Simulation summary

r²SCAN run on rhombohedral perovskite lanthanum aluminum oxide, Bi dopant on an Al site finished: Bader charge of the Bi atom in charge state +2 = 2.72 e, Bader charge of the Bi atom in charge state 0 = 1.94 e
r²SCAN run on V_O with added H near the a-HfO2/a-SiO2 interface, d_int = 1.5 Å (in a-SiO2, from interface #1) (remark: one site in one model; the passivant doesn't stay bonded at the defect; its depth differs with its charge; not checked against measurements) finished: Eb(H) at EF = EV of a-HfO2 (vs. free H atom, Eb > 0 means bound) = 3.92 eV
DD-PBE0 + transition-state theory with r2SCAN prefactors run on interstitial H in amorphous In-Ge oxide (In:Ge = 5:1), 155-atom sample no. 4 (remark: a learned potential made the glass; the activation energy is too high, to judge by measurements on In-Ga-Zn oxides) finished: activation energy for defect diffusion (charge +1, 100–400 °C) = 1.12 eV, lg(D0 / cm² s⁻¹), charge state +1, Arrhenius fit over 100–400 °C = -1.9
LAK ΔSCF on r2SCAN geometries run on amorphous InGaO_x (In/Ga = 3/1), In atom (with a share of the trapped electrons; neighbours O at 2.15, 2.19, 2.23, 2.25 and 2.51 Å; nearest metal Ga at 2.87 Å; 5.15 Å from the defect) at interstitial H (charge -1; as a hydroxyl; nearest metals In at 2.4 Å, In at 2.6 Å, In at 2.8 Å, In at 2.8 Å and In at 3.5 Å) (remark: not checked against measurements; a learned potential made the glass; it may ionize in a larger cell; metals trap two of the electrons, and in HSE06 such forms are almost never as stable as charge +1; includes a lasting rearrangement of the glass; without the cell's charged background, about 0.2 eV higher per unit of positive charge) finished: In 3d core-level binding energy shift relative to the In average in the defect-free film = -0.61 eV
r²SCAN run on AlN (space group P63mc, hexagonal), (10-10) cleavage through a layer of substitutional Fe on Al sites, wurtzite-type, 1 Fe per 4 planar primitive cells (1.62 at./nm²), electrically neutral cell, fracture through the 1.79 Å gap between atomic planes, Al and N in the outermost layer of each face finished: cleavage stress σ at an opening of 0.25 Å (unrelaxed) = 37.0 GPa, cleavage stress σ at an opening of 0.45 Å (unrelaxed) = 43.1 GPa, cleavage stress σ at an opening of 0.65 Å (unrelaxed) = 40.8 GPa, cleavage stress σ at an opening of 0.9 Å (unrelaxed) = 33.7 GPa, cleavage stress σ at an opening of 1.4 Å (unrelaxed) = 18.8 GPa, cleavage stress σ at an opening of 2.2 Å (unrelaxed) = 6.00 GPa
r2SCAN+rVV10 run on 4-atom Mg cluster on α-cristobalite SiO2(101) at 4.9 F nm⁻², most stable three-dimensional or standing geometry finished: shortest Mg-Mg internuclear distance in the cluster = 3.03 Å, shortest distance to a surface F atom = 3.37 Å, net atomic charge summed over the cluster, Bader method = 0.15 e, total Hirshfeld spin moment of the cluster = 0.0 μ_B, E_adh, frozen free-cluster reference (positive = bound) = 0.28 eV
PBEsol run on CuAu-type InGaAs2, interstitial Br (Br_i) diffusion, an ordered alloy, path: the lowest for long-range travel within one plane, charge +1 (remark: a rival form or path lies close; not checked against measurements) finished: migration volume ΔVm = ∂Em/∂P = 1.8 Å3, dE_m/dε for in-plane biaxial strain, (001) plane (ε > 0 in tension) = -61 meV/%, lowest slope of migration energy versus tensile strain among orientations, uniaxial stress along [100] (tetragonal axes) = -98 meV/%, maximum strain derivative of the migration barrier over orientations, for tensile strain under uniaxial stress along [100] of the tetragonal cell = 42 meV/%
HSE06 on r2SCAN geometries run on amorphous InGaO_x (In/Ga = 1/2), O atom (bonded to 3 Ga; 3.21 Å from the defect) at an O vacancy (charge +2; the missing O was bonded to 2 In and 1 Ga; nearest metals Ga at 2.1 Å, In at 2.2 Å, In at 2.4 Å, Ga at 2.9 Å and Ga at 3.4 Å) (remark: such values missed their lab check; a learned potential made the glass) finished: C_Q(¹⁷O) = 6.13 MHz
B3LYP-D4/C-PCM with no outer waters run on [Bi(C2H6NO)(C2H8NO)(H2O)4]³⁺ complex in water, distorted pentagonal bipyramidal, singlet, ligand bound by 1 alcohol O, 1 alcohol OH and 1 amine N, protonated at amine N and coordinated alcohol O; ligand, in any protonation state: ethanolamine finished: max. harmonic vib. freq. = 3833 1/cm
HSE06 on r2SCAN geometries run on amorphous In-Ga-Zn oxide (In:Ga:Zn = 3:1:1), Zn atom (bonded to 5 O; 3.93 Å from the defect) at interstitial H (charge -1; as H on metal; nearest metals In at 1.8 Å, In at 2.3 Å, In at 2.7 Å, In at 3.0 Å and Ga at 3.2 Å) (remark: such values missed their lab check; a learned potential made the glass; usually not the lowest form at this charge) finished: ⁶⁷Zn NMR quadrupolar coupling parameter C_Q = -25.5 MHz
PBEsol run on amorphous W54B36N10, melt-quenched (remark: some light atoms bonded to each other; a learned potential made the glass) finished: density = 15.2 g/cm^3
r²SCAN run on Mo diffusion along the (10-12)[1-210] symmetric tilt grain boundary in hcp Ru (remark: this method missed its lab check) finished: Mo–V pair migration energy along [1-210] (Ru sites) = 2.27 eV, Mo–V pair migration energy along [10-1-1] (Ru sites) = 2.60 eV
HISS run on an O vacancy near the interface of amorphous Y2O3 on amorphous SiO2, 1.7 Å into the amorphous Y2O3 from interface 1, at a site bonded to 4 Y (remark: one site in one model; shallow levels aren't counted; a lower structure may be missing) finished: thermodynamically stable charge state with EF at the valence band maximum of amorphous Y2O3 = 2 e, stable charge state at the CBM of amorphous Y2O3 = 0.00 e
r2SCAN with HSE06 band edges run on ferroelectric LiNbO3 (space group R3c, rhombohedral), Pt interstitial (Pt_i) (remark: a lower state may be missing; the guest may have taken a host atom's site; such peaks were too low in GaN) finished: photoluminescence peak energy for radiative recombination of a valence-band hole with the defect in charge state 0 = 1.88 eV
r2SCAN+rVV10//rev-vdW-DF2 run on the reaction Ru(chd)(CO)3* → Ru(cyclo[CH2CHCHCHCHCH])(CO)3* + H* on Al-terminated RuAl(100) precovered with 4.3 C2H5 per nm², 1.61 nm² cell, chd: 1,3-cyclohexadiene (remark: the same calculation in rev-vdW-DF2 missed its lab check on clean surfaces' barriers; the barrier may be too high, as the path starts above the reactants' lowest state; no saddle was found on the path; it binds differently on the clean surface) finished: E_max(covered) − E_max(clean) along the proposed path, each referenced to the gas = 1.96 eV
PBEsol on HSE06 geometries run on alpha-Al2O3 (space group R-3c), C on Al's site next to Ga on Al's site, charge 0, spin 1/2, about C1 symmetry, nucleus: O with 1 C at 1.38 Å, 2 Al at 1.95 to 2.15 Å and 1 Ga at 2.23 Å, 1.38 Å from the atom with the most spin (remark: this charge is never the stable one) finished: ¹⁷O Fermi contact term = -11.4 MHz, electron–nuclear dipolar coupling constant T for ¹⁷O (A∥ = A_iso + 2T) = -13.1 MHz, ¹⁷O NQCC = -8.48 MHz, spin density integrated over the atom's Voronoi cell = 0.074 electrons
r2SCAN+rVV10 run on α-AlF3(01-12) at its sixfold site, reaction Al(CH3)2* + F* + Al(CH3)3(g) → Al(CH3)3* + AlF(CH3)2(g) at a top Al atom (originally bonded to 6 F), 1.92 nm² cell (remark: not checked against measurements) finished: ΔE_rxn for the ligand-uptake step = 0.62 eV
PBE0-D3(BJ)//ωB97X-D3(BJ) run on gas-phase dissociative ionization e⁻ + BPhCl2 → BPhCl⁺ + Cl + 2 e⁻ (remark: not checked against measurements) finished: thermochemical threshold Eth(0 K) = 11.55 eV
LAK on r2SCAN geometries run on amorphous InGaZnO_x (In/Ga/Zn molar ratio 4/1/1), O atom (bonded to 2 In and 1 Ga; 3.79 Å from the defect) at interstitial H (charge -1; as H on metal; nearest metals Zn at 1.8 Å, In at 1.8 Å, Zn at 3.2 Å, Ga at 3.4 Å and Ga at 3.7 Å) (remark: such values missed their lab check; a learned potential made the glass; usually not the lowest form at this charge; includes a lasting rearrangement of the glass) finished: C_Q(¹⁷O) = 4.07 MHz
HISS run on regular N atom near the interface of nitrided SiO2 on the polar faces of 4H-SiC, 1.2 Å into the amorphous SiO2 from interface 1, the Si face, (0001), of 4H-SiC against nitrided SiO2, total charge +1, reaction: H in a bond of the channel → H on the interface's N (remark: one path at one site in one model; not checked against measurements) finished: activation energy of the forward reaction = 0.53 eV, reverse reaction barrier = 2.41 eV, reaction energy = -1.88 eV
r2SCAN+rVV10 run on a single Re adatom on Rh(111) (remark: this method missed its lab check on metal adatoms; the slab's magnetism may be an artefact) finished: E_ads (vs. isolated atom, negative = bound) = -5.197 eV
PBEsol + dilute-defect thermodynamics run on Cu3Al (space group Pmmn, orthorhombic), added Al atom, on the Cu sublattice, displacing the host Cu, axes chosen with a < b (remark: not checked against measurements; a host atom left its site as it relaxed; may not be converged with the cell's size; may depend on the cell's size) finished: low-temperature effective formation energy at exact stoichiometry = 3.62 eV
rev-vdW-DF2 run on bare (0001)-oriented rhenium surface, ordered monolayer of the thiol C10H5F17S (R-SH → RS* + ½ H2, R = 1H,1H,2H,2H-perfluorodecyl) (remark: this kind of calculation missed its lab check) finished: surface coverage that minimizes the energy per molecule (out of 2.54, 3.05 and 3.81) = 3.05 molecules/nm²
PBEsol on r2SCAN geometries run on Au-for-Ti substitution in amorphous Ru50Ti50, arithmetic mean over sites (remark: the same calculation in r2SCAN missed its lab check; a learned potential made the glass; only 1 site gave a value; sites were chosen for an easy hop of the host's atom) finished: Ea(vacancy hop) − Ea(Ti self-hop), from barrier difference minus vacancy binding = -0.14 eV